Computed values

BeGa2Te4 (space group I-4); r2SCAN+rVV10; mass per unit volume 5.52 g/cm3; energy above the convex hull of competing phases -8 meV atom⁻¹; cohesive energy 3.26 eV atom⁻¹
Rh3 Sn5 Y2 (space group Cmc2₁); DFT (PBEsol); mass per unit volume 8.74 g/cm3; energy above the convex hull of competing phases -15 meV atom⁻¹; D(E_F) 0.43 per eV per atom
pseudowollastonite-type SrGeO3 (space group C2/c); r2SCAN meta-GGA; mass per unit volume 4.33 g/cm3; energy above the convex hull of competing phases -35 meV atom⁻¹; cohesive energy 5.36 eV atom⁻¹ [expt.: SrGeO3 (triclinic, P-1): density 4.47 g/cm³ (direct density measurement)]
Co2 Ni7 (space group P3̄1m); r2SCAN meta-GGA; mass per unit volume 9.25 g/cm3; energy above the convex hull of competing phases 13 meV atom⁻¹; cohesive energy 4.67 eV atom⁻¹; D(E_F) 0.97 per eV per atom
ZrTi7N8 (space group Fm-3m); r2SCAN meta-GGA; mass per unit volume 5.68 g/cm3; energy above the convex hull of competing phases 33 meV atom⁻¹; cohesive energy 6.71 eV atom⁻¹; D(E_F) 0.43 per eV per atom
rock-salt yttrium monoselenide; r2SCAN+rVV10; mass per unit volume 5.90 g/cm3; cohesive energy 5.56 eV atom⁻¹; D(E_F) 0.49 per eV per atom
Al2 Ir3 Ti3 (space group P4/mmm); r2SCAN meta-GGA; mass per unit volume 10.69 g/cm3; energy above the convex hull of competing phases 128 meV atom⁻¹; cohesive energy 6.18 eV atom⁻¹; D(E_F) 0.53 per eV per atom
monoclinic barium orthotitanate; r2SCAN meta-GGA; mass per unit volume 5.16 g/cm3; energy above the convex hull of competing phases -22 meV atom⁻¹; cohesive energy 6.15 eV atom⁻¹ [expt.: density 5.3 g/cm³ (pycnometric)]
stannite CuZn₂InS₄ (space group I4̄2m); r2SCAN+rVV10; mass per unit volume 4.51 g/cm3; energy above the convex hull of competing phases 5 meV atom⁻¹; cohesive energy 3.60 eV atom⁻¹
O11 Pb12 Si1 Zr36 (space group P2/m), non-spin-polarized; r2SCAN meta-GGA; mass per unit volume 8.70 g/cm3; cohesive energy 5.76 eV atom⁻¹; D(E_F) 0.576 per eV per atom
distorted infinite-layer CaFeO₂; r2SCAN+U; mass per unit volume 4.15 g/cm3; energy above the convex hull of competing phases 34 meV atom⁻¹
Cr1 Te2 Tl1 (space group P3̄m1); r2SCAN meta-GGA; mass per unit volume 7.30 g/cm3; energy above the convex hull of competing phases -17 meV atom⁻¹; cohesive energy 2.97 eV atom⁻¹; D(E_F) 0.23 per eV per atom
chalcopyrite silver gallium selenide; r2SCAN+rVV10; mass per unit volume 5.68 g/cm3; energy above the convex hull of competing phases -29 meV atom⁻¹; cohesive energy 3.40 eV atom⁻¹ [expt.: density 5.71 g/cm³ (single crystal), cohesive energy 3.651 eV per atom (mass spectrometry)]
Ba3 O4 Zn1 (space group C2/c), non-spin-polarized; r2SCAN+rVV10; mass per unit volume 6.01 g/cm3; cohesive energy 4.94 eV atom⁻¹
NiGeTeO6 (space group P42nm); r2SCAN+U; mass per unit volume 6.38 g/cm3; energy above the convex hull of competing phases -5 meV atom⁻¹
Al2 Au1 Sc1 (space group Cmcm); r2SCAN+rVV10; mass per unit volume 6.95 g/cm3; energy above the convex hull of competing phases 7 meV atom⁻¹; cohesive energy 4.54 eV atom⁻¹; D(E_F) 0.31 per eV per atom
ZnAl2S4 (space group Fd-3m); r2SCAN meta-GGA; mass per unit volume 3.27 g/cm3; energy above the convex hull of competing phases -27 meV atom⁻¹; cohesive energy 4.12 eV atom⁻¹ [expt.: density 3.28 g/cm³ (spinel, X-ray density)]
Bi1 Sb1 Si1 Zn1 (space group R3m); DFT (PBEsol); mass per unit volume 6.11 g/cm3; energy above the convex hull of competing phases 245 meV atom⁻¹; D(E_F) 0.32 per eV per atom
As1 Ga1 Sc2 (space group Cmcm); r2SCAN meta-GGA; mass per unit volume 4.78 g/cm3; energy above the convex hull of competing phases 8 meV atom⁻¹; cohesive energy 4.57 eV atom⁻¹; D(E_F) 0.43 per eV per atom
Co1 Ni1 Zr4 (space group I422); r2SCAN meta-GGA; mass per unit volume 7.33 g/cm3; energy above the convex hull of competing phases 32 meV atom⁻¹; cohesive energy 5.58 eV atom⁻¹; D(E_F) 1.02 per eV per atom
Fe6 Ge1 V1 (space group R3̄m); r2SCAN meta-GGA; mass per unit volume 7.89 g/cm3; energy above the convex hull of competing phases 29 meV atom⁻¹; cohesive energy 4.65 eV atom⁻¹; D(E_F) 0.56 per eV per atom
F6 Mg1 Rb4 (space group R3̄c); r2SCAN+rVV10; mass per unit volume 3.96 g/cm3; energy above the convex hull of competing phases 30 meV atom⁻¹; cohesive energy 4.16 eV atom⁻¹
As2 Mo1 O7 (space group P2₁/c); r2SCAN+U+rVV10; mass per unit volume 4.27 g/cm3; energy above the convex hull of competing phases 30 meV atom⁻¹
Gd1 Te6 Th1 (space group Amm2); r2SCAN+rVV10; mass per unit volume 7.72 g/cm3; energy above the convex hull of competing phases 4 meV atom⁻¹; cohesive energy 4.32 eV atom⁻¹; D(E_F) 0.22 per eV per atom
orthorhombic strontium plumbate (space group Pnma); r2SCAN meta-GGA; mass per unit volume 7.71 g/cm3; energy above the convex hull of competing phases -23 meV atom⁻¹; cohesive energy 4.56 eV atom⁻¹ [expt.: density 7.828 g/cm³ (perovskite, from unit-cell volume)]
Ba1 O8 P2 Zn2 (space group P2₁/c); r2SCAN meta-GGA; mass per unit volume 3.96 g/cm3; energy above the convex hull of competing phases -35 meV atom⁻¹; cohesive energy 5.16 eV atom⁻¹
C2 V5 (space group C2/c); OFR2; mass per unit volume 6.29 g/cm3; D(E_F) 0.43 per eV per atom
B2 Gd1 Ir3 (space group P6/mmm); r2SCAN meta-GGA; mass per unit volume 15.62 g/cm3; energy above the convex hull of competing phases 10 meV atom⁻¹; cohesive energy 7.03 eV atom⁻¹; D(E_F) 0.14 per eV per atom
Ag1 Sc4 Zn3 (space group P4/mmm); r2SCAN meta-GGA; mass per unit volume 5.33 g/cm3; energy above the convex hull of competing phases 0 meV atom⁻¹; cohesive energy 3.30 eV atom⁻¹; D(E_F) 0.73 per eV per atom
CdZnGe2P4 (space group I-4); r2SCAN meta-GGA; mass per unit volume 4.38 g/cm3; energy above the convex hull of competing phases 12 meV atom⁻¹; cohesive energy 3.20 eV atom⁻¹
BaSi2-type barium digermanide; r2SCAN+rVV10; mass per unit volume 5.22 g/cm3; energy above the convex hull of competing phases -48 meV atom⁻¹; cohesive energy 4.09 eV atom⁻¹ [expt.: density 5.14 g/cm³ (orthorhombic BaSi2 type)]
Ca2Zn2P3 (space group C2/m); r2SCAN meta-GGA; mass per unit volume 3.64 g/cm3; energy above the convex hull of competing phases 14 meV atom⁻¹; cohesive energy 3.43 eV atom⁻¹